α-cristobalite SiO₂(101) with a single-silanol density of 4.9 nm⁻², band of the O-H stretch of OH bonded to Hf (one mode per cell) at the reacting site after the step Hf-O-H* + Zr(NMe2)4 → Hf-O-Zr(NMe2)3* + HNMe2 (earlier: HfCl4 binds at O-H and loses Cl as HCl, then H2O replaces the grafted group's Cl with OH, releasing HCl (three times)), A_cell = 1.6 nm² by r²SCAN+rVV10 (remark: such values missed their lab check in r2SCAN+rVV10; the product may have lower forms) → vibrational frequency in the harmonic approximation 3864 cm⁻¹, Morse estimate of the anharmonic vibrational wave number 3678 cm⁻¹, harmonic wavenumber after deuteration (H → D) 2815 cm⁻¹